Computed values

With r2SCAN with semicore states, we obtain for a Ga atom (bonded to 4 O at 1.84 to 1.93 Å) in amorphous InGaZnO4 of low density (4.75 g/cm³) (defect-free, quenched sample 2) (remark: such values missed their lab check; a learned potential made the glass) a ⁷¹Ga quadrupole coupling constant (C_Q) of 38.4 MHz.
Calculations on benzotriazole adsorbed on α-cristobalite SiO2(101) with 4.9 single silanols per nm² (coverage 0.61 per nm², intact) with rev-vdW-DF2//r2SCAN+rVV10 (remark: the same calculation in r2SCAN+rVV10 missed its lab check) yield an E_slab+ads − E_slab − E_ads,free of -1.09 eV.